Simulation summary

[HSE06] Hg5Te4S in R3m: calculated band gap with SOC = 0.00 eV